Simulation summary

α-cristobalite SiO2(101) with 4.9 single silanols per nm², reaction Mg-O-H* + Ti(OMe)4 → Mg-O-Ti(OMe)3* + MeOH (next cycle's ligand exchange; following O-H* + MgCp2 → O-Mg(C5H5)* + CpH and then O-Mg(C5H5)* + H2O → O-Mg(OH)* + CpH; the grafted Mg is bonded to two O and one OH of the surface), 1.63 nm² cell by r²SCAN+rVV10 (remark: the starting surface has a lower form) -> H-O distance at the transition state (a bond that the reaction forms) 1.22 Å, Ti-O distance at the transition state (a bond that the reaction forms) 1.92 Å, O-H distance at the transition state (a bond that the reaction breaks) 1.21 Å, Ti-O distance at the transition state (a bond that the reaction breaks) 2.05 Å, lower bound on the transition state's imaginary frequency 1008 cm-1
bare RuO2(110), reaction H2O → OH* + H* (dissociative adsorption), 1.18 nm² cell by r²SCAN+rVV10 (remark: r2SCAN+rVV10's magnetism here may be an artefact) -> H-O distance at the transition state (a bond that the reaction breaks) 1.20 Å, lower bound on the transition state's imaginary frequency 1015 cm-1
hydroxylated monoclinic-phase HfO₂ (1̄11), OH site density 2.3 per nm² terminal plus 2.3 per nm² bridging, reaction O-H* + Cu(acac)2 → O-Cu(acac)* + Hacac (first ligand exchange), slab model with a 1.31 nm² lateral cell by r²SCAN+rVV10 (remark: crowded by its periodic images) -> H-O distance at the transition state (a bond that the reaction forms) 0.99 Å, Cu-O distance at the transition state (a bond that the reaction forms) 1.89 Å, O-H distance at the transition state (a bond that the reaction breaks) 2.04 Å, Cu-O distance at the transition state (a bond that the reaction breaks, shorter of two) 1.98 Å, Cu-O distance at the transition state (a bond that the reaction breaks, longer of two) 3.76 Å, lower bound on the transition state's imaginary frequency 55 cm-1
β-Si₃N₄(0001) with NH₂ at 6.0 × 10¹⁴ cm⁻² and NH at 6.0 × 10¹⁴ cm⁻², reaction N-H* + Ge(OMe)4 → N-Ge(OMe)3* + MeOH (first ligand exchange), simulation box cross-sectional area: 1.50 nm2 by r²SCAN+rVV10 -> H-O distance at the transition state (a bond that the reaction forms) 1.24 Å, Ge-N distance at the transition state (a bond that the reaction forms) 1.91 Å, N-H distance at the transition state (a bond that the reaction breaks) 1.26 Å, Ge-O distance at the transition state (a bond that the reaction breaks) 2.19 Å, lower bound on the transition state's imaginary frequency 976 cm-1